- Sb substituted at the Ta position in non-crystalline Ta2N, avg. over sites: PBEsol on r2SCAN geometries (remark: not checked against measurements; a learned potential made the glass) substitutional defect formation energy (bulk Sb and bulk Ta reservoirs) 2.26 eV
- amorphous In-Zn oxide (In:Zn = 1:5), Zn atom (bonded to 4 O at 1.94 to 2.08 Å), defect-free, quenched sample 1: LAK on r2SCAN geometries (remark: such values missed their lab check; a learned potential made the glass) ⁶⁷Zn C_Q -18.3 MHz
- gas-phase dissociation GaMe2(CH2SiMe3)⁻ → GaMe2⁻ + CH2SiMe3: ωB97M-V//ωB97X-D3(BJ) (remark: not checked against measurements; the ion is at best metastable) D(0 K) 2.28 eV
- hydroxylated m-ZrO2(-111) slab carrying 4.5 bridging OH per nm², butanethiol adsorbed, supercell area of 1.33 nm²: HSE06-D3(BJ)//r2SCAN+rVV10 (remark: not checked against measurements; includes a rearrangement of the surface) energy of molecular adsorption, with negative values meaning bound -1.36 eV
- [Fe(HS)(H2O)5]2+ in water, octahedral, sextet; ligand, in any protonation state: sulfide: B3LYP-D4/C-PCM with no outer waters O–H bond length of the H with the most positive partial charge 0.973 Å, zero-point energy correction 346.0 kJ/mol, number of atoms directly bonded to the iron atom 6
- MgAu2Ga (space group P63/mmc): r²SCAN (remark: not checked against measurements) a-axis ρ₀λ figure of merit in the constant-mean-free-path approximation 11.4 ×10⁻¹⁶ Ω m², ρ₀λ product along c (constant mean free path approximation) 26.3 ×10⁻¹⁶ Ω m², direction-averaged ρ₀λ product (constant mean free path approximation) 14.1 ×10⁻¹⁶ Ω m²
- gas-phase reaction HfF4 → HfF3 + F: a collision-limit estimate on ωB97M(2)//PBE0-D3(BJ) (remark: not checked against measurements) log10 k_∞ (s⁻¹), upper bound, 200 °C -55.2, log10 k_∞ (s⁻¹), upper bound, 300 °C -42.6, log10 k_∞ (s⁻¹), upper bound, 400 °C -33.7
- gaseous TaBr5, 10 Pa in 100 Pa of N2: r2SCAN-D4//PBE0-D3(BJ) (remark: not checked against measurements) log10 of the equilibrium fraction of formula units present as monomers at 100 °C 0.0, log10 of the equilibrium fraction of formula units present as monomers at 200 °C 0.0, log10 of the equilibrium fraction of formula units present as monomers at 300 °C 0.0, log10 of the equilibrium fraction of formula units present as monomers at 400 °C 0.0
- corundum-type gallium(III) oxide, C dopant on a Ga site (CGa): r²SCAN net atomic charge of C from Bader analysis, defect charge state +1 2.34 e
- fluorinated (111) surface of cubic bixbyite In2O3, 3.4 F atoms/nm², reaction In(acac)2* + F* + Sn(acac)2(g) → In(acac)3* + SnF(acac)(g) at a top In atom (originally bonded to 3 O and 3 F), cell area 1.78 nm²: rev-vdW-DF2//r2SCAN+rVV10 (remark: not checked against measurements; a state may be metastable) ΔE of ligand uptake 0.50 eV
- gas-phase reaction AlH2Cl → AlHCl + H: a collision-limit estimate on ωB97M-V//PBE0-D3(BJ) (remark: not checked against measurements) log10 k_∞ (s⁻¹), upper bound, 200 °C -22.4, log10 k_∞ (s⁻¹), upper bound, 300 °C -15.6, log10 k_∞ (s⁻¹), upper bound, 400 °C -10.7
- gas-phase ligand exchange IrCp(CO)2 + AlCl3 → IrCl(CO)2 + AlCpCl2: transition-state theory with Eckart tunneling on r2SCAN-D4//ωB97X-D3(BJ) (remark: not checked against measurements; in ωB97M-V at 300 °C it's limited by the products' separation, so only an upper bound; one step's saddle wasn't found in DFT; the pair may be trapped as a complex) base-10 logarithm of the limiting high-pressure rate constant k_∞ in cm³ molecule⁻¹ s⁻¹ at 100 °C -26.7, base-10 logarithm of the limiting high-pressure rate constant k_∞ in cm³ molecule⁻¹ s⁻¹ at 200 °C -22.7, base-10 logarithm of the limiting high-pressure rate constant k_∞ in cm³ molecule⁻¹ s⁻¹ at 300 °C -20.1, base-10 logarithm of the limiting high-pressure rate constant k_∞ in cm³ molecule⁻¹ s⁻¹ at 400 °C -18.3
- a-SiO2 with a surface OH coverage of 4.1 per nm², reaction Ru(tmm)(CO)3 → Ru(tmm)(CO)2* + CO (Ru(tmm)(CO)3 = tricarbonyl(trimethylenemethane)ruthenium) at a full inhibitor layer of butyl(dimethylamino)dimethylsilane (bound by SiMe2(nBu)(NMe2) + H* → SiC6H15* + C2H7N; 2.1 per nm²), less one molecule per cell,, surface cell area 1.45 nm², p = 10 Pa: transition-state theory on rev-vdW-DF2//r2SCAN+rVV10 (remark: not checked against measurements; one patch of a glass that a learned potential made; the slab has a lower form; with estimated vibrations) log10 of the surface reaction rate constant relative to the adsorbed state, k in s⁻¹, T = 250 °C -4.8
- surface reaction CH2CC(O)CHCCC_ads → CHCC(O)CHCCC_ads + H_ads on single-crystal Ir(211): harmonic transition-state theory on rev-vdW-DF2 (remark: this method missed its lab check on barriers) log10 of the forward rate constant in s⁻¹ at 200 °C 5.2, log10 of the forward rate constant in s⁻¹ at 300 °C 6.6, log10 of the forward rate constant in s⁻¹ at 400 °C 7.6, log10 of the reverse rate coefficient in s⁻¹ per surface site at 300 °C, for unit coverages of the reacting species 3.8
- a-Al2O3 with a surface OH coverage of 7.2 per nm², reaction [C6H6N]* + AlMe2(OiPr) → Me* + [C6H6N]AlMe(OiPr) (AlMe2(OiPr) = isopropoxodimethylaluminium) at a full inhibitor layer of aniline (bound by aniline + OH* → C6H6N* + H2O; 4.5 per nm²), supercell area of 1.11 nm²: ωB97M-V//r2SCAN+rVV10 (remark: not checked against measurements; one patch of a glass that a learned potential made; the slab has a lower form) energy of the adsorbed products relative to the separated reactants -0.21 eV, energy of the separated products relative to the separated reactants 0.69 eV
- (111)-stacked superlattice of perovskite-structured SrTiO3 and LaAlO3, 3:1 cation layers per repeat, no external stress: LDA (remark: not checked against measurements) energy measured from the phase-separated perovskites 0.75 SrTiO3 + 0.25 LaAlO3 15.1 meV per formula unit
- platinum tribromide (PtBr3) (space group R-3): RPBE//rev-vdW-DF2 (remark: not checked against measurements) enthalpy of formation at 298 K from solid Pt and Br2 gas at 1 bar (harmonic approximation) -0.206 eV per atom
- melt-quenched amorphous InGaZnO4 (quench rate 270 K/ps), O atom (bonded to 3 Ga at 1.83 to 2.08 Å), non-defective cell, melt-quench realization 5: r²SCAN (remark: such values missed their lab check; a learned potential made the glass) electric quadrupole coupling constant C_Q of the O-17 nucleus 3.92 MHz, asymmetry parameter η of the electric field gradient tensor 0.75
- zinc telluride (ZnTe), Sn dopant on a Te site (SnTe): r2SCAN+rVV10 (remark: the spin is unsure) unpaired electron number in the q = +1 state 1, unpaired electron number in the q = -1 state 1, unpaired electron number in the q = -2 state 0.0, local magnetic moment on the Sn atom in charge state +1, within its PAW sphere 0.26 Bohr magnetons, local magnetic moment on the Sn atom in charge state -1, within its PAW sphere 0.23 Bohr magnetons
- a-In–Ga–Zn–O with cation ratio In:Ga:Zn = 4:1:1, O atom (of those within 4 Å) whose 1s level changes most at an O vacancy (charge +2): HSE06 on r2SCAN geometries (remark: such values missed their lab check; a learned potential made the glass; some sites include a lasting rearrangement of the glass) unsigned ¹⁷O QCC (C_Q), avg. of 16 sites 4.28 MHz, smallest absolute ¹⁷O quadrupole coupling constant C_Q among 16 sites 1.89 MHz, greatest magnitude of C_Q = e²qQ/h for ¹⁷O among 16 sites 6.64 MHz, ¹⁷O C_Q magnitude std. dev. (1σ, 16 sites) 1.39 MHz, mean magnitude of the ¹⁷O quadrupolar coupling constant C_Q over the 3 sites coordinated by 2 In and 1 Ga 5.21 MHz, size of the quadrupole coupling C_Q of ¹⁷O (mean over the 3 sites where it's bonded to 2 In, 1 Ga and 1 Zn) 3.18 MHz
- polar orthorhombic (Pca21) HfO2 with Nd on 12.5% of the cation sites and compensating vacancies on 3.12% of the O sites, fully relaxed Hf28Nd4O62 supercell, one special quasi-random structure: r2SCAN+rVV10 (remark: not checked against measurements; the polar phase is strongly distorted; 4f levels left out) computed bandgap (counting any defect levels) 4.45 eV
- a single Mn adatom on Ru(0001): RPBE (remark: the same calculation in r2SCAN+rVV10 missed its lab check on barriers) hopping barrier along the easiest diffusion direction 0.157 eV
- 3C-SiC (space group F-43m), Li on C's site, charge +3, Li relaxed off the site, like an interstitial beside a vacancy, no free-carrier scattering: r2SCAN + T-matrix and Boltzmann transport (remark: this method missed its lab check on dopants that give free carriers; the defect's scattering is probably a little low; may not be converged in the phonon mesh) lattice thermal conductivity at 300 K for a defect concentration of 1 × 10¹⁷ cm⁻³ 503 W m⁻¹ K⁻¹, lattice component of the thermal conductivity at 300 K with 1 × 10¹⁸ defects per cm³ 486 W m⁻¹ K⁻¹, lattice thermal conductivity at 300 K for a defect concentration of 1 × 10¹⁹ cm⁻³ 391 W m⁻¹ K⁻¹, κ_L at 300 K with 1 × 10²⁰ defects/cm³ 217 W m⁻¹ K⁻¹
- Si36F8O68 model of FSG (SiOF) containing 7 atom % F, reaction Si-F + HF → Si-F + HF of one molecule with one Si-F bond, one 1.58 Å bond taken as typical, bond lengths at the attacked Si: 1.58 Å to F and 1.60, 1.60, 1.61 Å to O, outgoing F attached to 1 Si: r2SCAN on r2SCAN+rVV10 geometries (remark: barely checked against measurements; the glass is a bond-switching model; probably about 0.2 eV too low, to judge by coupled cluster on molecules) transition-state energy relative to the gas-phase molecule and pristine glass 1.29 eV, reaction barrier measured from the molecule's most stable state beside the bond 1.57 eV
- scandium trialuminide (Al3Sc) (space group Pm-3m), Ir dopant on an Al site (IrAl), rich conditions defined by equilibrium with the elemental solids or by vacancy formation energies falling to zero, other intermetallic or compound phases disregarded: PBEsol on r2SCAN geometries (remark: not checked against measurements) Ir impurity formation energy in the Al-rich limit, referenced to bulk Ir -1.15 eV, Ir impurity formation energy in the Sc-rich limit, referenced to bulk Ir -1.78 eV
- splitting of chemisorbed Cu(C2H5) into a copper adatom and adsorbed C2H5 on Cu(111): harmonic transition-state theory on r2SCAN+rVV10//rev-vdW-DF2 (remark: the same calculation in rev-vdW-DF2 missed its lab check on barriers) log10 of the forward rate constant in s⁻¹ at 200 °C 6.8, log10 of the forward rate constant in s⁻¹ at 300 °C 7.7, log10 of the forward rate constant in s⁻¹ at 400 °C 8.3, log10 of the reverse rate coefficient in s⁻¹ per surface site at 300 °C, for unit coverages of the reacting species 10.4
- a-SiO2 (1 OH per 6 Si, Si36O75H6 supercell), reaction Si-O + H2O → Si-OH + H-O of one molecule with one Si-O bond, at one 1.62 Å bond picked for a low product, with the attacked Si bonded to 4 O, and the leaving O to 2 Si at an angle of 152° to the bond, with the molecule beside it, before it reacts: r2SCAN+rVV10 (remark: the glass is a bond-switching model) internuclear distance r between the attacked silicon and the leaving oxygen 1.62 Å, interatomic distance from the attacked Si center to the O of the reacting molecule 4.59 Å, distance of the transferred hydrogen atom from the molecule's oxygen atom 0.97 Å, separation between the departing oxygen and the hydrogen being transferred 5.38 Å
- the aqueous conversion of [Ni(NH3)(OH)(H2O)4]⁺ (octahedral, triplet) to [Ni(NH3)(OH)(H2O)3]⁺ (square pyramidal, triplet), balanced by liquid water: LC-ωPBE-D3(BJ)/SMD//B3LYP-D4 with no outer waters (remark: not checked against measurements) standard Gibbs free energy change at 25 °C 2.2 kJ/mol
- rhodium aluminide (RhAl) (space group Pm-3m), isolated [111] wire in vacuum, 0.96 nm in diameter,, 28 atoms/cell, cell formula Al14Rh14, 300 K, I ∥ wire axis: PBEsol + non-self-consistent spin-orbit coupling on rescaled r2SCAN geometries (remark: not checked against measurements) G_ball (ΔE_F = -0.2 eV) 1.78 G₀, G_ball (ΔE_F = -0.1 eV) 3.13 G₀, G_ball (ΔE_F = +0.1 eV) 2.80 G₀, G_ball (ΔE_F = +0.2 eV) 2.92 G₀
- the aqueous cleavage of the Zr-O bond of ZrF3-OZr(OH)3 (a cluster model of ZrO2) by HF with H3O⁺, 3 further explicit waters, etchant at 1 mol/L, its parts already together, a path on which the metal first binds the new group: LC-ωPBE-D3(BJ)/SMD//B3LYP-D4 (remark: this method missed its lab check; includes the metal's uptake of water; the metal may hold too few waters; forms with a further bridge, which can be much lower, were left out) ΔG of the reactant complex vs. separated reactants (25 °C) -136.5 kJ/mol, Gibbs free energy of the first transition state (Zr-F bond formation) relative to the separated reactants at 25 °C -92.0 kJ/mol, ΔG of the first intermediate (bond unbroken, new non-aqua ligand on the metal) vs. separated reactants at 25 °C -169.9 kJ/mol, relative Gibbs energy of TS2 (2 H transfers, 25 °C, separated reactants = 0) -124.9 kJ/mol, second-intermediate free energy referenced to the free reactants (bond not yet broken, entering group other than water bonded to the metal, 25 °C) -132.2 kJ/mol, ΔG‡ for Zr-O bond cleavage via TS3 measured from the separated reactants at 25 °C -111.9 kJ/mol
- a (111) superlattice of rock-salt MgO and BeO, 3 and 1 cation planes in turn, stress-free: LDA (remark: not checked against measurements; the rock-salt cell is probably only metastable) E − [0.75 E(rs-MgO) + 0.25 E(wz-BeO)] 268.4 meV per formula unit
- Ru(C6H6) + H2O → RuH(C6H6)(OH) (gas phase, oxidative addition): CCSD(T)//ωB97X-D3(BJ) (ωB97X-V for some structures) (remark: the same calculation in ωB97M-V missed its lab check on activation energies; its basis overbinds saddles with such heavy atoms, so the barrier is probably too low) Δ‡H at 298 K (singlet PES, referenced to separated reactants) 11.0 kJ/mol